Computed values

crystal & space group & functional & result \\
\hline
triclinic C₁₈H₃₀Ag₆N₄O₁₈S₂ & P1̄, triclinic & r2SCAN+rVV10 shifted to the HSE06 gap & refractive index at 589 nm in a direction 48° from the b axis 1.72; n (λ = 589 nm, E at 46° to c) 1.88; index of refraction at 31° to the a-axis for a wavelength of 589 nm 1.91 \\
Ba3GeO & Pnma & r2SCAN+rVV10 shifted to the HSE06 gap & refractive index at 589 nm for light polarized along a 3.12; refractive index along the b axis at 589 nm 3.19; n_c(589 nm) 3.21 \\
trigonal TlZnSbF₆ & P3, trigonal & r2SCAN shifted to the HSE06 gap & index of refraction at 589 nm for light polarized perpendicular to the c-axis 1.72; n_c(589 nm) 1.67 \\
triclinic AlHTe & P1, triclinic & r2SCAN+rVV10 shifted to the HSE06 gap & n_c(589 nm) 2.41; index of refraction at 4° to the a-axis for a wavelength of 589 nm 2.72; RI (λ = 589 nm, close to the ac-plane normal) 2.72 \\
orthorhombic Sc₃VO₇ & C222₁, orthorhombic & r2SCAN shifted to the HSE06 gap & refractive index at 589 nm for light polarized along a 2.41; refractive index along the b axis at 589 nm 2.49; n_c(589 nm) 2.39 \\
monoclinic Rb₃Bi₂ScSe₆ & C2/m, monoclinic & r2SCAN shifted to the HSE06 gap+SOC & refractive index at 589 nm normal to the ab plane 3.20; refractive index at 589 nm for light polarized along a 4.73; refractive index along the b axis at 589 nm 4.75 \\
triclinic C₁₃H₁₈O₂ & P1̄, triclinic & r2SCAN+rVV10 shifted to the HSE06 gap & refractive index at 589 nm in a direction 29° from the b axis 1.63; refractive index at 589 nm approximately along c* 1.67; index of refraction at 30° to the a-axis for a wavelength of 589 nm 1.70 \\
CsGe2VBr8 & P-3 & r2SCAN+U+rVV10 shifted to the HSE06 gap & index of refraction at 589 nm for light polarized perpendicular to the c-axis 2.46; n_c(589 nm) 2.18 \\
Rb4La3CeO8 & R-3m & r2SCAN+U shifted to the HSE06 gap & index of refraction at 589 nm for light polarized perpendicular to the c-axis 1.89; n_c(589 nm) 1.82 \\
weberite-type Na₂MgScF₇ & - & r2SCAN shifted to the HSE06 gap & refractive index at 589 nm for light polarized along a 1.40; refractive index along the b axis at 589 nm 1.40; n_c(589 nm) 1.39 \\
LiGd2FeO6 & R-3 & r2SCAN+U shifted to the HSE06 gap & index of refraction at 589 nm for light polarized perpendicular to the c-axis 2.76; n_c(589 nm) 2.77 \\
monoclinic Eu₂Mg₃H₁₀ & C2/m, monoclinic & r2SCAN shifted to the HSE06 gap & index of refraction at 43° to the a-axis for a wavelength of 589 nm 2.28; n (λ = 589 nm, E at 22° to c) 2.30; refractive index along the b axis at 589 nm 2.32 \\
trigonal K₂Np(PO₄)₂ & P3̄, trigonal & r2SCAN shifted to the HSE06 gap & index of refraction at 589 nm for light polarized perpendicular to the c-axis 1.60; n_c(589 nm) 1.61 \\
orthorhombic CaNb₂O₄ & Pbcm, orthorhombic & r2SCAN shifted to the HSE06 gap & refractive index at 589 nm for light polarized along a 3.42; refractive index along the b axis at 589 nm 2.22; n_c(589 nm) 3.41 \\
monoclinic Li₂YReN₄ & C2, monoclinic & r2SCAN shifted to the HSE06 gap & refractive index along the b axis at 589 nm 2.42; index of refraction at 18° to the a-axis for a wavelength of 589 nm 2.45; n (λ = 589 nm, E at 58° to c) 2.51 \\
CsBaSbF6 & P3 & r2SCAN shifted to the HSE06 gap & index of refraction at 589 nm for light polarized perpendicular to the c-axis 1.66; n_c(589 nm) 1.62 \\
RbSnF3 & Pmmn & r2SCAN+rVV10 shifted to the HSE06 gap & refractive index at 589 nm for light polarized along a 1.71; refractive index along the b axis at 589 nm 1.72; n_c(589 nm) 1.61 \\
trigonal WMoTeSe₃ & P3m1, trigonal & r2SCAN+rVV10 shifted to the HSE06 gap & index of refraction at 589 nm for light polarized perpendicular to the c-axis 4.57; n_c(589 nm) 3.55 \\
monoclinic Na₂AgUS₄ & P2/m, monoclinic & r2SCAN shifted to the HSE06 gap & refractive index at 589 nm approximately along c* 2.57; refractive index along the b axis at 589 nm 3.01; index of refraction at 9° to the a-axis for a wavelength of 589 nm 3.57 \\
tetragonal Ac₃O₄I & P4/mmm, tetragonal & r2SCAN shifted to the HSE06 gap & index of refraction at 589 nm for light polarized perpendicular to the c-axis 2.09; n_c(589 nm) 2.03 \\
SrGeOS2 & P212121 & r2SCAN shifted to the HSE06 gap & refractive index at 589 nm for light polarized along a 1.98; refractive index along the b axis at 589 nm 2.11; n_c(589 nm) 2.09 \\
C4H32Ca3O26P2 & P-1 & r2SCAN+rVV10 shifted to the HSE06 gap & index of refraction at 37° to the a-axis for a wavelength of 589 nm 1.52; n (λ = 589 nm, E at 30° to c) 1.56; refractive index at 589 nm in a direction 34° from the b axis 1.59 \\
α-triphosphorus pentanitride & C2/c, monoclinic & r2SCAN shifted to the HSE06 gap & n (λ = 589 nm, E at 54° to c) 1.88; refractive index along the b axis at 589 nm 1.92; index of refraction at 28° to the a-axis for a wavelength of 589 nm 1.98 \\
monoclinic C₉H₆BrClO & P2₁/c, monoclinic & r2SCAN+rVV10 shifted to the HSE06 gap & RI at 589 nm (almost normal to the bc plane) 1.62; refractive index along the b axis at 589 nm 1.98; n (λ = 589 nm, E at 3° to c) 2.04 \\